First-principles data

## AlLa2O6Ru (space group Fm-3m, no. 225)
r2SCAN results
volume per atom: 11.6 Å³/atom

## Li8VO6 (space group R-3), -2% biaxial strain in the (0001) plane
SevenNet-0 (machine-learned potential) results
volume per atom: 8.3 Å³/atom

## Ba2HfNbO6 (space group P4/mmm, no. 123)
PBEsol results
volume per atom: 14.0 Å³/atom

## CsLaCl4 (space group R-3m), at 4.5 GPa
WC results
volume per atom: 28.7 Å³/atom

## GePt2 (space group P63/mmc, no. 194)
rev-vdW-DF2 results
volume per atom: 16.0 Å³/atom

## Mo2SSe3 (space group P-6m2, no. 187)
GFN1-xTB (tight binding) results
remark: doubtful: it relaxed to a cell whose proportions differ from the given one's by over 8%
volume per atom: 19.6 Å³/atom

## Ruddlesden-Popper Mo2O7Sr3
r2SCAN results
volume per atom: 13.5 Å³/atom

## MoSe6Ta3 (space group R3, no. 146)
PET-OMAD-S (machine-learned potential) results
volume per atom: 19.5 Å³/atom

## B2Ga4N3Sb3 (space group Cm, no. 8)
PBEsol results
volume per atom: 16.4 Å³/atom

## CrMo6N8W (space group Pm, no. 6), +1% biaxial strain parallel to (001)
LDA results
volume per atom: 9.6 Å³/atom

## CuRuTa2 (space group P4mm, no. 99)
PET-OMat-S (machine-learned potential) results
volume per atom: 15.6 Å³/atom

## Al2LaO6Sc (space group P4/mmm, no. 123)
PET-MAD-S 1.6 (machine-learned potential) results
volume per atom: 10.2 Å³/atom